Calculated properties

* (11-20) Cd3ZnS2Te2 surface (P3m1), d_slab = 6.4 Å: r²SCAN+SOC (remark: doubtful: it includes the strain energy of another functional's geometry) surface formation energy 0.30 J/m2
* ScTaS4 (P2/m): rev-vdW-DF2 electronic density of states near the Fermi level (within about 0.2 eV) 0.091 states/eV per atom
* Ga6Te4SeS, neutral Te vacancy (site 4 of 4) in a sheet, 60-atom cell: LDA (remark: doubtful) ionization energy 5.48 eV
* Y6NiSn2 (P-62m), neutral Ni-on-Sn antisite, 27-atom cell: GAM (remark: doubtful) total magnetic moment per cell 0.003 μB
* SrPtO3 (Cmcm): PBEsol lowest optical-branch frequency at the BZ center (negative for an imaginary mode) 103.4 1/cm
* MgCu4In (F-43m), silver atom occupying a copper lattice site (AgCu), 1-in-16 replacement: r2SCAN electronic density of states near the Fermi level (within about 0.4 eV) 0.381 states/eV per atom
* B1 silver(I) bromide, neutral bromine vacancy (VBr), bromine-rich, 32 atoms/cell: PBEsol formation enthalpy 1.46 eV
* SrFe2P4 (I4/mmm), copper atom occupying an iron lattice site (CuFe), 1-in-8 replacement: r²SCAN+rVV10 (remark: doubtful: the average over energy may be far from the value at the Fermi level itself, and can even change the other way) electronic density of states near the Fermi level (within about 0.4 eV) 0.530 states/eV per atom
* (11-20) CoPtNiAl surface (R3m), d_slab = 4.0 Å: HSE06 (remark: doubtful: it includes the strain energy of another functional's geometry) surface formation energy 1.54 J/m2
* PtSn2Nb2S10 (Cm), sheet, 1 layer: PET-MAD-S 1.6+D3(BJ) (machine-learned potential) formation energy -0.71 eV/atom
* (100) AgZnAsO4 surface (I-4), d_slab = 5.0 Å: PBEsol EA 4.27 eV
* Pt8CuAg3 (P-4m2): EAM (force field) volume 15.6 Å3/atom
* (101) Ca5Ag4Zn surface (P4/mmm), d_slab = 7.2 Å: r²SCAN+rVV10 electronic density of states near the Fermi level (within about 0.2 eV) 0.591 states/eV per atom
* Ca2RuPt3Si4 (P-4m2), neutral antisite ruthenium on the platinum sublattice (RuPt) (5-fold site), 30-site supercell: r2SCAN average nearest-neighbor outward relaxation at the defect site -0.054 Å, maximum change in position of a host atom 0.067 Å
* (100) NiAg2Al4 surface (I4mm), d_slab = 4.3 Å: HSEsol calculated band-gap energy 0.00 eV
* ThSi2-type yttrium disilicide, cadmium atom occupying an yttrium lattice site (CdY), 1-in-18 replacement: BLYP (remark: doubtful: it includes the strain energy of another functional's geometry) substitutional energy 3.20 eV